Calculated properties

SiO2 in P21/c by PBEsol => a-axis length 13.97 Å, b 5.034 Å, cell length c 17.45 Å, calculated density 2.028 g/cc, mean distance to the closest neighbouring atom 1.614 Å, cell angle beta (conventional cell) 105.7 °; vs measured: SiO2 (phase not stated): density 2.65 g/cm³ (crystalline)
monoclinic Sr5BiPO2 in Cm, No. 8 by MACE-MPA-0 (machine-learned potential) => compression modulus 38 GPa
Ag2GeSiTe4 in Fmm2, -2% uniaxial strain along [001] by PET-OMat-S (machine-learned potential) => average volume per atom 31.7 Å^3/atom
thiourea (CH4N2S) phase VI in Pnma, at 3 GPa by r2SCAN+D3(BJ) => a-axis length 6.634 Å, b 24.17 Å, cell length c 5.391 Å, calculated density 1.755 g/cc, mean distance to the closest neighbouring atom 1.140 Å, shortest N–neighbor distance in the first coordination shell 1.011 Å
tetragonal TaMoCo4Al2 in P4/mmm, No. 123, +1.5% biaxial strain in (001), no Poisson relaxation by PBEsol => average DOS within approximately ±0.2 eV of the Fermi level 0.763 states/eV per atom, near-EF spin polarization -15.96 %, maximum local spin moment 1.041 μB, mean biaxial stress (tension positive) 6.691 GPa
tetragonal MnNi3Co3Pt in P4mm, No. 99 by r2SCAN => computed bandgap 0.00 eV
monoclinic Rb3KCu2Sb2 in Pm, No. 6, -1.2% uniaxial deformation along [100] by PBEsol => ΔE vs. the undeformed cell 0.223 meV/atom, uniaxial tensile stress (negative in compression) -0.126 GPa
tetragonal TiV3W8 in P-4m2, No. 115 by MN15-L (remark: doubtful) => computed bandgap 0.00 eV